Q: What does HSE give for a Si–B defect pair (Si_C–B_C) in 4H-SiC (4H polytype, charge 0, spin 1/2, on the quasi-cubic site of C and the quasi-cubic site of C, about C1 symmetry, nucleus: Si with 4 C at 1.88 to 1.89 Å, 4.78 Å from the atom with the most spin) (remark: the isotropic part lacks core polarization)?
A: The ²⁹Si A-tensor principal component of least magnitude is -7.61 MHz, the ²⁹Si principal hyperfine coupling constant (intermediate in magnitude) is -7.99 MHz and the silicon-29 hyperfine interaction along the principal axis of strongest coupling is -13.4 MHz.

Task: estimate the HSE result for Si-site Os (Os_Si) in β-Si3N4 (charge +1, spin 1/2, about Cs symmetry, nucleus: Si with 4 N at 1.73 Å, 5.36 Å from the atom with the most spin, mean of 2 alike) (remark: the isotropic part lacks core polarization).
Answer: ²⁹Si A-tensor principal component of least magnitude -2.13 MHz, ²⁹Si principal hyperfine coupling constant (intermediate in magnitude) -2.15 MHz and silicon-29 hyperfine interaction along the principal axis of strongest coupling -3.19 MHz